DFT results

one Fe atom on free-standing monolayer 1T-HfS2 with two S vacancies, one in each face and as close as they can be, at the transition state for passing through by r2SCAN+rVV10 => out-of-plane distance from the centre plane of the sheet 0.75 angstrom, QTAIM charge of Fe -0.07 e, minimum Fe–S distance 2.38 angstrom, minimum Fe–Hf distance 2.47 angstrom, deformation energy, E$_{def}$, of the 2D sheet 1.13 eV
single nickel adatom on a suspended pristine graphene membrane, at the site where it adsorbs by r2SCAN+rVV10 (remark: this method missed its lab check) => out-of-plane distance from the centre plane of the sheet 1.52 angstrom
one K atom on free-standing monolayer 1H-MoSe2 with one Mo vacancy, at the transition state for passing through by r2SCAN+rVV10 => out-of-plane distance from the centre plane of the sheet 1.81 angstrom, QTAIM charge of K 0.76 e, Hirshfeld spin population of K, N↑ − N↓ 0.00 μB, total spin magnetic moment 1 μB, minimum K–Se distance 2.73 angstrom, deformation energy, E$_{def}$, of the 2D sheet 2.38 eV
one Pt atom on free-standing monolayer 1T-PtS2 with two S vacancies, one in each face and as close as they can be, at the transition state for passing through by r2SCAN+rVV10 => out-of-plane distance from the centre plane of the sheet 0.30 angstrom, QTAIM charge of Pt 0.07 e, Hirshfeld spin population of Pt, N↑ − N↓ 0.00 μB, total spin magnetic moment 0 μB, minimum Pt–S distance 2.24 angstrom, shortest Pt–Pt interatomic distance 2.50 angstrom
one Ru atom on a free-standing octahedral (1T) TiS$_{2}$ monolayer missing one S atom from the upper face and a nearest S atom from the lower face, TS for passing through the sheet by r2SCAN+rVV10 => out-of-plane distance from the centre plane of the sheet 0.21 angstrom, QTAIM charge of Ru -0.31 e, minimum Ru–Ti distance 2.24 angstrom, minimum Ru–S distance 2.39 angstrom, deformation energy, E$_{def}$, of the 2D sheet 0.97 eV
one platinum atom on an unsupported, defect-free monolayer of 1T-PtSe$_{2}$, at the site where it adsorbs by r2SCAN+rVV10 (remark: this method missed its lab check) => out-of-plane distance from the centre plane of the sheet 2.20 angstrom
one Si atom on free-standing graphene with a divacancy, at the saddle point for passage through the sheet by r2SCAN+rVV10 => out-of-plane distance from the sheet's midplane 1.58 angstrom, QTAIM charge of Si 1.35 e, magnetic moment in the PAW sphere of Si 0.00 μB, shortest distance between the guest Si and the C atoms of the sheet 1.95 angstrom, largest shift in position of a sheet atom 0.31 angstrom, membrane deformation energy 2.06 eV
single Zr atom on defective monolayer h-BN (free-standing, single B vacancy), TS for passing through the sheet by r2SCAN+rVV10 => out-of-plane distance from the centre plane of the sheet 0.08 angstrom, QTAIM charge of Zr 1.85 e, Hirshfeld spin population of Zr, N↑ − N↓ 0.77 μB, total spin magnetic moment 1 μB, minimum Zr–N distance 1.96 angstrom, minimum Zr–B distance 2.63 angstrom
W adatom on a free-standing 1H-MoS$_{2}$ monolayer with a V_S2 column vacancy (top and bottom S of the same column missing), TS for passing through the sheet by r2SCAN+rVV10 => out-of-plane distance from the centre plane of the sheet 0.43 angstrom, QTAIM charge of W 0.26 e, Hirshfeld spin population of W, N↑ − N↓ 0.00 μB, total spin magnetic moment 0 μB, minimum W–Mo distance 2.22 angstrom, minimum W–S distance 2.65 angstrom
one Au atom on free-standing monolayer 1H-MoS2 with two S vacancies, one in each face and as close as they can be, where it lands by r2SCAN+rVV10 (remark: this method missed its lab check) => out-of-plane distance from the centre plane of the sheet 2.12 angstrom
single Ir adatom on free-standing pristine graphene under 2% biaxial tensile strain, TS for passing through the sheet by r2SCAN+rVV10 => out-of-plane distance from the centre plane of the sheet 0.38 angstrom, QTAIM charge of Ir 0.71 e, Hirshfeld spin population of Ir, N↑ − N↓ 0.11 μB, total spin magnetic moment 1 μB, minimum Ir–C distance 1.92 angstrom, deformation energy, E$_{def}$, of the 2D sheet 13.56 eV
one Cr atom on a free-standing octahedral (1T) PtS$_{2}$ monolayer missing one S atom from the upper face and a nearest S atom from the lower face, at the preferred binding site by r2SCAN+rVV10 (remark: a lower state that displaces an atom of the sheet isn't counted) => out-of-plane distance from the centre plane of the sheet 0.81 angstrom, QTAIM charge of Cr 1.28 e, Hirshfeld spin population of Cr, N↑ − N↓ 2.40 μB, total spin magnetic moment 2 μB, minimum Cr–S distance 2.21 angstrom, minimum Cr–Pt distance 2.55 angstrom
Y on free-standing graphene with an N_4 divacancy (N substituting rim carbons), at the site where it adsorbs by r2SCAN+rVV10 (remark: this method missed its lab check) => out-of-plane distance from the centre plane of the sheet 1.11 angstrom
one Mg atom on free-standing graphene with a six-atom hole (one ring) whose 6 rim atoms each carry one F, at its deepest site by r2SCAN+rVV10 (remark: a lower state that displaces an atom of the sheet isn't counted) => out-of-plane distance from the centre plane of the sheet 0.00 angstrom, QTAIM charge of Mg 1.80 e, Hirshfeld spin population of Mg, N↑ − N↓ 0.00 μB, total spin magnetic moment 0 μB, minimum Mg–F distance 1.94 angstrom
single Ca adatom on suspended graphene with a Stone–Wales (55-77) defect, at the site where it adsorbs by r2SCAN+rVV10 (remark: this method missed its lab check) => out-of-plane distance from the centre plane of the sheet 1.90 angstrom
one W atom on free-standing monolayer graphene with a single-hexagon pore of six missing atoms, at the site where it adsorbs by r2SCAN+rVV10 (remark: this method missed its lab check) => out-of-plane distance from the centre plane of the sheet 0.00 angstrom
lone Cd atom on a substrate-free pristine hexagonal bilayer SiO$_{2}$ membrane, at the site where it adsorbs by r2SCAN+rVV10 (remark: this method missed its lab check) => out-of-plane distance from the centre plane of the sheet 4.77 angstrom
lone Al atom on a one-layer-thick, defect-free h-BN membrane without a substrate, TS for passing through the sheet by r2SCAN+rVV10 => out-of-plane distance from the centre plane of the sheet 1.44 angstrom, QTAIM charge of Al 1.87 e, Hirshfeld spin population of Al, N↑ − N↓ 0.42 μB, total spin magnetic moment 1 μB, minimum Al–N distance 1.90 angstrom, minimum Al–B distance 2.08 angstrom
lone Pt atom on a substrate-free pristine InSe single layer, TS for passing through the sheet by r2SCAN+rVV10 => out-of-plane distance from the centre plane of the sheet 1.44 angstrom, QTAIM charge of Pt -0.52 e, Hirshfeld spin population of Pt, N↑ − N↓ 0.00 μB, total spin magnetic moment 0 μB, minimum Pt–In distance 2.55 angstrom, minimum Pt–Se distance 2.56 angstrom
one Cu atom on free-standing monolayer 1H-TaS2 with one Ta vacancy, where it lands by rev-vdW-DF2 (remark: the same calculation in r2SCAN+rVV10 missed its lab check) => out-of-plane distance from the centre plane of the sheet 1.37 angstrom
lone Co atom on a substrate-free pristine hexagonal bilayer SiO$_{2}$ membrane, at the preferred binding site by r2SCAN+rVV10 => out-of-plane distance from the centre plane of the sheet 0.00 angstrom, QTAIM charge of Co 0.15 e, Hirshfeld spin population of Co, N↑ − N↓ 2.54 μB, total spin magnetic moment 3 μB, minimum Co–O distance 2.52 angstrom, minimum Co–Si distance 3.06 angstrom
Ir single atom on defective free-standing 1H-MoTe$_{2}$ monolayer with one missing Mo atom, at the site where it adsorbs by r2SCAN+rVV10 (remark: this method missed its lab check) => out-of-plane distance from the centre plane of the sheet 2.54 angstrom
lone Ru atom on a substrate-free pristine GaSe single layer, at the site where it adsorbs by r2SCAN+rVV10 (remark: this method missed its lab check) => out-of-plane distance from the centre plane of the sheet 4.00 angstrom
Mn adatom on a free-standing 1H-TaS$_{2}$ monolayer with a V_S2 column vacancy (top and bottom S of the same column missing), TS for passing through the sheet by rev-vdW-DF2 => out-of-plane distance from the centre plane of the sheet 0.19 angstrom, QTAIM charge of Mn 0.21 e, Hirshfeld spin population of Mn, N↑ − N↓ 2.03 μB, total spin magnetic moment 2.28 μB, minimum Mn–Ta distance 2.39 angstrom, minimum Mn–S distance 2.41 angstrom
one titanium atom on an unsupported, defect-free monolayer of 1T-ZrS$_{2}$, at the site where it adsorbs by r2SCAN+rVV10 (remark: this method missed its lab check) => out-of-plane distance from the centre plane of the sheet 2.33 angstrom
one Ir atom on free-standing pristine monolayer WSe$_{2}$ in the 1H phase, under 2% biaxial tension, at the preferred binding site by r2SCAN+rVV10 => out-of-plane distance from the centre plane of the sheet 0.00 angstrom, QTAIM charge of Ir -0.21 e, Hirshfeld spin population of Ir, N↑ − N↓ 0.08 μB, total spin magnetic moment 1 μB, minimum Ir–Se distance 2.41 angstrom, minimum Ir–W distance 2.42 angstrom
one titanium atom on an unsupported, defect-free monolayer of 1T-PtSe$_{2}$, at the preferred binding site by r2SCAN+rVV10 => out-of-plane distance from the centre plane of the sheet 0.38 angstrom, QTAIM charge of Ti 1.71 e, Hirshfeld spin population of Ti, N↑ − N↓ 0.00 μB, total spin magnetic moment 0 μB, minimum Ti–Pt distance 2.40 angstrom, minimum Ti–Se distance 2.44 angstrom
Sc (single atom) / free-standing 1L h-BN with tetravacancy (1 N + 3 adjacent atoms missing), TS for passing through the sheet by r2SCAN+rVV10 => out-of-plane distance from the centre plane of the sheet 0.00 angstrom, QTAIM charge of Sc 2.02 e, Hirshfeld spin population of Sc, N↑ − N↓ 0.01 μB, total spin magnetic moment 3 μB, minimum Sc–N distance 2.04 angstrom, minimum Sc–B distance 2.66 angstrom
single Bi atom on suspended 1H-MoS$_{2}$ monolayer with a 21.8° 5-7 tilt grain boundary having S-S bonds, at the site where it adsorbs by r2SCAN+rVV10 (remark: this method missed its lab check) => out-of-plane distance from the centre plane of the sheet 3.98 angstrom
single Pd atom on freestanding 1H-WSe$_{2}$ monolayer with two adjacent Se column vacancies (four Se atoms missing), at the site where it adsorbs by r2SCAN+rVV10 (remark: this method missed its lab check) => out-of-plane distance from the centre plane of the sheet 2.01 angstrom
In adatom on free-standing single-layer hexagonal BN with a four-atom vacancy (one N plus its three nearest neighbours) and 6 O-substituted rim atoms, TS for passing through the sheet by r2SCAN+rVV10 => out-of-plane distance from the centre plane of the sheet 0.00 angstrom, QTAIM charge of In 0.12 e, Hirshfeld spin population of In, N↑ − N↓ 0.71 μB, total spin magnetic moment 1 μB, minimum In–O distance 2.61 angstrom, minimum In–B distance 2.98 angstrom
single Na atom on unsupported graphene with a six-carbon hole (one ring) functionalized with H, one per rim atom on all 6 rim atoms, at the site where it adsorbs by r2SCAN+rVV10 (remark: this method missed its lab check) => out-of-plane distance from the centre plane of the sheet 2.10 angstrom